Calculated properties

| Formula | Symmetry | System | Theory | Result |
|---|---|---|---|---|
| tetragonal AlBN2 | P-4m2, tetragonal | ε_biax = +1.5% in the (110) plane | PET-MAD-S 1.6 (machine-learned potential) | frequency of the lowest Γ-point optical mode (negative values denote imaginary frequencies) 430.6 cm^-1; Tr(κ_L)/3 at 300 K 85.87 W/m-K; 300 K lattice thermal conductivity (LTC) transverse to the c axis 94.10 W/m-K; c-axis phonon thermal conductivity κ_ph at T = 300 K 69.42 W/m-K; average lattice thermal conductivity of the isotopically pure crystal at 300 K 87.85 W/m-K |
| trigonal Bi2In2Se5 | P-3m1, trigonal | - | r²SCAN+D4 | V/N 27.3 A^3/atom |
| tetragonal In4SbPBi2 | I-4, tetragonal | biaxially strained by +3% in the (001) plane, cell otherwise fixed | WC | calculated E_g 0.00 eV |
| tetragonal PtSr2Se | P4/mmm, tetragonal | - | PET-MAD-S 1.6+D3(BJ) (machine-learned potential) | V/N 29.1 A^3/atom |
| tetragonal Li3PSe4 | I-42m, tetragonal | - | TM | V/N 22.3 A^3/atom |
| rhombohedral PtLa2Ba | R3m, rhombohedral | - | HSE12s | density of electronic states g(E) within roughly 0.2 eV on either side of the Fermi level 1.093 states/eV per atom; average Fermi velocity 1.946 10⁵ m/s |
| tetragonal In2Ni4Au2BC | I4/mmm, tetragonal | - | SevenNet-l3i5 (machine-learned potential) | heat of formation 0.14 eV atom⁻¹ |
| tetragonal AlGa2BP4 | I-42m, tetragonal | - | PET-OMAD-S (machine-learned potential) | heat of formation -0.37 eV atom⁻¹ |
| cubic AlIrTaLi | F-43m, cubic | biaxially strained by +4.5% in the (001) plane, cell otherwise fixed | GGA-PBEsol | strain energy per atom 67.86 meV atom⁻¹; direction-averaged in-plane stress σ_ip (positive for tension) 15.49 GPa |
| Sr2CaAlN3 | P4/mmm | - | BEEF-vdW | frequency of the lowest Γ-point optical mode (negative values denote imaginary frequencies) 72.07 cm^-1 |
| CaZrN2 | P4/nmm | - | TASK | calculated minimum direct band gap 2.392 eV |
| tetragonal HgAu2SiTe4 | I-42m, tetragonal | - | MACE-MPA-0 (machine-learned potential) | V/N 32.1 A^3/atom |